First-principles data

Within revTPSS, tetragonal VCrIr6 (P4/mmm, no. 123) is found to have a DOS within ~0.2 eV of EF of 0.698 states/eV per atom, a spin polarisation near the Fermi level of 36.67 % and a highest spin magnetic moment among all atomic sites of 1.903 Bohr magnetons.
Y4AlS3 (I4/mmm) was studied in LDA, where its calculated electronic band gap equals 0.0 eV.
monoclinic Li4CrFe3O8 (P2/m, no. 10) (-1.6% equibiaxial strain in (001)) was studied in CHGNet 0.3.0 (machine-learned potential), where its cell volume per atom equals 9 Å^3/atom.
Within PBEsol, trigonal In5AlAs4Sb2 (P3m1, no. 156) is found to have a calculated electronic band gap of 0.0 eV.
Within r²SCAN, orthorhombic Bi2GeO5 (Cmc21, no. 36) (-1.5% equibiaxial strain in (001)) is found to have a calculated electronic band gap of 2.8 eV. Experiment gives Bi2GeO5 (orthorhombic, Cmc21) an optical gap of 3.35 eV (powder, nanostructure, from absorption edge near 370 nm, nanosheet microflowers, UV-vis diffuse reflectance).
Within TM, tetragonal MnFeCoPt (I-4m2, no. 119) (remark: not the ground state) is found to have a heat of formation of 0.0 eV/atom.
hexagonal AgHgAl2O4 (P-6m2, no. 187) was studied in SCAN, where its cell volume per atom equals 12 Å^3/atom.
Within HSE06, rhombohedral Na5AuAs2 (R-3m, no. 166) is found to have a calculated direct band gap of 1.382 eV and a hole conductivity effective mass (directional harmonic mean) of 0.474 m0.
tetragonal In4Al2Sb3As3 (P-4m2, no. 115) was studied in PET-MAD-S 1.6 (machine-learned potential), where its heat of formation equals -0.3 eV/atom.
Within HSE06, tetragonal Mg2Zn3S5 (I-4m2, no. 119) (with the lattice vectors of Mg2Cd3S5) is found to have a calculated electronic band gap of 3.0 eV.
CrMnAs (P4/nmm) was studied in PBEsol (remark: doubtful), where its heat of formation equals -0.1 eV/atom.
Within r²SCAN, monoclinic KCaSbBr2Cl4 (C2, no. 5) is found to have a calculated direct band gap of 3.617 eV.